Calculated properties

At the r²SCAN level, the Sc₄Ge₃(1 0 0) surface (space group I4̄3d) (remark: on the second side of (100), C next to Sc, H to Ge and Sc) shows a barrier to splitting adsorbed CH4 in r2SCAN of 1.11 eV, a barrier to splitting gaseous CH4 in r2SCAN of 0.695 eV, an energy of CH4's fragments side by side in r2SCAN of 0.07 eV and a transition-state energy for splitting CH4 in r2SCAN of 0.69 eV.
At the r²SCAN level, the Ba₂PtIn₃(2 0 1̄) surface (space group Cm) (remark: on the first side of (20−1), C next to Ba, H to Ba and Pt) shows a barrier to splitting adsorbed CH4 in r2SCAN of 0.87 eV, a barrier to splitting gaseous CH4 in r2SCAN of 0.766 eV and a transition-state energy for splitting CH4 in r2SCAN of 0.77 eV.
According to r²SCAN, the In₇AlSb₈(1 1 0) surface (space group F4̄3m) (remark: on the In3AlSb4 side of (110), C next to Al, H to Al and Sb) has a barrier to splitting adsorbed CH4 in r2SCAN of 1.55 eV, a barrier to splitting gaseous CH4 in r2SCAN of 1.461 eV, an energy of CH4's fragments side by side in r2SCAN of 0.46 eV and a transition-state energy for splitting CH4 in r2SCAN of 1.46 eV.
According to r²SCAN, the (100) surface of MgTi3N4 (space group I4/mmm) (remark: on (100), C next to Ti, H to N and Ti) has a barrier to splitting adsorbed CH4 in r2SCAN of 1.32 eV, a barrier to splitting gaseous CH4 in r2SCAN of 1.226 eV and a transition-state energy for splitting CH4 in r2SCAN of 1.23 eV.
At the r²SCAN level, the KPd₄Sn₂(1 1 0) surface (space group I4/mcm) (remark: on (110), next to Pd) shows a barrier to splitting adsorbed CH4 in r2SCAN of 1.02 eV, a barrier to splitting gaseous CH4 in r2SCAN of 0.911 eV, an energy of CH4's fragments side by side in r2SCAN of 0.42 eV and a transition-state energy for splitting CH4 in r2SCAN of 0.91 eV.
According to r²SCAN, the (111) surface of Sr2Ir2O7 (space group Fd-3m) (remark: on the second side of (111), nearest to O) has a barrier to splitting adsorbed CH4 in r2SCAN of 0.06 eV and a transition-state energy for splitting CH4 in r2SCAN of -0.20 eV.
According to r²SCAN, the Y₂Rh₂Si(1 1 1̄) surface (space group C2/c) (remark: on (11−1), C next to Rh and Y, H to Rh) has a barrier to splitting adsorbed CH4 in r2SCAN of 0.88 eV, a barrier to splitting gaseous CH4 in r2SCAN of 0.66 eV and a transition-state energy for splitting CH4 in r2SCAN of 0.66 eV.
At the r²SCAN level, the Hf₈C₅(011̄2) surface (space group R3̄m) (remark: on the Hf2C side of (01−12), next to Hf) shows a barrier to splitting adsorbed CH4 in r2SCAN of 0.65 eV, a barrier to splitting gaseous CH4 in r2SCAN of 0.529 eV, an energy of CH4's fragments side by side in r2SCAN of -1.20 eV and a transition-state energy for splitting CH4 in r2SCAN of 0.53 eV.
At the r²SCAN level, the (111) surface of Ga2Al3O8 (space group C2/m) (remark: on (111), nearest to O) shows a barrier to splitting adsorbed CH4 in r2SCAN of 0.28 eV, a barrier to splitting gaseous CH4 in r2SCAN of 0.175 eV and a transition-state energy for splitting CH4 in r2SCAN of 0.18 eV.
At the r²SCAN level, the Cd₂Ge₂AsP₃(2 0 1) surface (space group C2) (remark: on (201), C next to Ge, H to Ge and P) shows a barrier to splitting adsorbed CH4 in r2SCAN of 1.66 eV, a barrier to splitting gaseous CH4 in r2SCAN of 1.526 eV and a transition-state energy for splitting CH4 in r2SCAN of 1.53 eV.
According to r²SCAN, the Ga₂Ti₇O₆(2 0 1̄) surface (space group C2/m) (remark: on the O side of (20−1), next to Ti) has a barrier to splitting adsorbed CH4 in r2SCAN of 0.58 eV, a barrier to splitting gaseous CH4 in r2SCAN of 0.442 eV and a transition-state energy for splitting CH4 in r2SCAN of 0.44 eV.
At the r²SCAN level, the YZr₂N₃(1 1 0) surface (space group I4/mmm) (remark: on (110), C next to Zr, H to N and Zr) shows a barrier to splitting adsorbed CH4 in r2SCAN of 1.00 eV, a barrier to splitting gaseous CH4 in r2SCAN of 0.864 eV and a transition-state energy for splitting CH4 in r2SCAN of 0.86 eV.